Simulation summary

## wurtzite CdSe, As atom occupying a Se lattice site
DD-RSH-CAM results
remark: this charge state isn't settled
d_NN(As–Se) at q = +5: 2.42 Å
magnitude of the As displacement from its lattice site for defect charge +5: 2.29 Å
d_NN(As–Se) at q = +3: 2.43 Å
magnitude of the As displacement from its lattice site for defect charge +3: 2.30 Å
d_NN(As–Cd) at q = 0: 2.60 Å
magnitude of the As displacement from its lattice site for defect charge 0: 0.07 Å